Computed values

We ran PBE on ZnMgY₄Se₈ [F-43m] and found that its directionally averaged hole effective mass (harmonic mean) is 0.415 m0, its shear modulus (VRH average) is 20.90 GPa, its Hill-averaged Young's modulus is 55.46 GPa, its largest normal-mode wavenumber at the simulation cell's Brillouin-zone center is 245.5 cm-1, its energy relative to the composition-weighted average of Y₂ZnSe₄ and Y₂MgSe₄ in their Fd-3m forms is 1.233 meV/atom and its Poisson's ratio (Voigt–Reuss–Hill average) is 0.327. We ran PET-MAD-S 1.6 (machine-learned potential) on a WNbSi₄(010) slab [P2₁/m] (film thickness 6.9 Å) and found that its surface energy per unit area is 2.20 J/m2. When a TaSiC₂(10-10) slab [P6₃mc] (film thickness 13.9 Å) is calculated with PET-MAD-S 1.6 (machine-learned potential), the surface energy per unit area is 1.77 J/m2. When substitutional As on the Te site in wurtzite magnesium telluride [P6₃mc] (1-in-18 replacement) is calculated with PBE (remark: doubtful: it includes the strain energy of another functional's geometry), the substitutional energy is 2.09 eV. When a NiCuTe₂(10-10) slab [P-3m1] (film thickness 10.8 Å) is calculated with PBE, the density of states within about 0.2 eV of the Fermi energy is 0.605 states/eV per atom. When BiSbSTe₂ [R3m] is calculated with PBE+D3(BJ), the unit-cell edge length a is 4.194 Å, the c is 58.19 Å, the density is 6.948 g/cc, the mean distance to the closest neighbouring atom is 2.945 Å and the average layer spacing d_avg is 9.698 Å. We ran PBEsol on an ordered Sc₀.₅Ga₀.₅N(11-20) slab [R-3m] (film thickness 9.3 Å) and found that its mean distance to the closest neighbouring atom is 2.031 Å, its separation of the film's two opposite outermost atomic planes is 7.820 Å and its shortest interatomic distance is 1.987 Å. When a neutral Mg vacancy in LiMgAs [F-43m] (48-atom cell) is calculated with r2SCAN (remark: doubtful: the moment doesn't fit the electron count, so bands are partly filled on this k-mesh), the computed widest band gap in the vicinity of the Fermi level is 1.751 eV and the computed gap between the highest occupied and lowest unoccupied levels is 0.000 eV.